Calculated properties

Q: What does r²SCAN give for CuBiOTe [P4/nmm] (+1.5% axial strain in the [100] direction)?
A: The lowest ω_opt(Γ) (< 0 if imaginary) is 19.70 cm-1.

Task: estimate the rVV10 result for W3MoS2Se6 [P3m1] ((0001) biaxial strain, ε = -0.75%).
Answer: lowest ω_opt(Γ) (< 0 if imaginary) 15.59 cm-1

Task: estimate the GGA-PBEsol result for Ga2AlP2As [Cm] (-0.8% axial strain in the [100] direction).
Answer: lowest ω_opt(Γ) (< 0 if imaginary) 63.71 cm-1, average electronic part of the relative permittivity 10.51 and directionally averaged long-wavelength refractive index 3.242

Q: What does PET-OMat-S (machine-learned potential) give for CuInSn [P63mc]?
A: The lowest ω_opt(Γ) (< 0 if imaginary) is 48.64 cm-1.

Q: What does GGA-PBEsol give for BaPdSn2 [R-3m]?
A: The lowest ω_opt(Γ) (< 0 if imaginary) is 77.96 cm-1, the phonon-limited basal-plane resistivity at 300 K is 18.03 μΩ·cm, the phonon-induced electrical resistivity in the c direction at 300 K is 37.05 μΩ·cm, the electron-phonon interaction constant lambda is 0.301 and the electron mean free path at 300 K is 10.21 nm.

Q: What does r²SCAN give for In4AlP3Sb2 [Imm2] (cell parameters taken from In4AlAs3Sb2)?
A: The lowest ω_opt(Γ) (< 0 if imaginary) is 39.28 cm-1.

Q: What does r2SCAN+rVV10 give for Pb2Sc2STe4 [R3m]?
A: The lowest ω_opt(Γ) (< 0 if imaginary) is 19.74 cm-1.

Task: estimate the r²SCAN result for L12 TiPd3 (-1.5% axial strain in the [111] direction).
Answer: lowest ω_opt(Γ) (< 0 if imaginary) 136.0 cm-1

Task: estimate the GGA-PBEsol result for RbMgAsCl6 [P312].
Answer: lowest ω_opt(Γ) (< 0 if imaginary) 50.69 cm-1, average electronic part of the relative permittivity 3.113, directionally averaged long-wavelength refractive index 1.764 and optical birefringence (extraordinary minus ordinary) -0.172

Q: What does SevenNet-0 (machine-learned potential) give for Mg3Pd2Ag3 [P-62m]?
A: The lowest ω_opt(Γ) (< 0 if imaginary) is 37.88 cm-1.

Task: estimate the r²SCAN result for SrCu2O2 [I41/amd] (-1% axial strain in the [001] direction).
Answer: lowest ω_opt(Γ) (< 0 if imaginary) 56.58 cm-1, average electronic part of the relative permittivity 5.571, directionally averaged long-wavelength refractive index 2.360 and optical birefringence (extraordinary minus ordinary) -0.060

Q: What does rVV10 give for NiS (nickel(II) sulfide) [R-3m]?
A: The lowest ω_opt(Γ) (< 0 if imaginary) is 136.8 cm-1.

Task: estimate the SevenNet-0 (machine-learned potential) result for LiK2AlCl6 [Fm-3m].
Answer: lowest ω_opt(Γ) (< 0 if imaginary) 32.99 cm-1

Task: estimate the MACE-MPA-0 (machine-learned potential) result for TiTaPtAl3 [Amm2].
Answer: lowest ω_opt(Γ) (< 0 if imaginary) 60.22 cm-1

Q: What does r²SCAN give for karrooite (magnesium dititanate)?
A: The lowest ω_opt(Γ) (< 0 if imaginary) is 120.5 cm-1, the Tr(κ_L)/3 at 300 K is 9.630 W m-1 K-1 and the Tr(κ_L)/3 at 300 K with zero isotopic mass variance is 9.670 W m-1 K-1.

Q: What does r2SCAN+rVV10 give for Ti2SSeTe2 [P3m1] ((0001) biaxial strain, ε = -1.2%)?
A: The lowest ω_opt(Γ) (< 0 if imaginary) is 23.58 cm-1.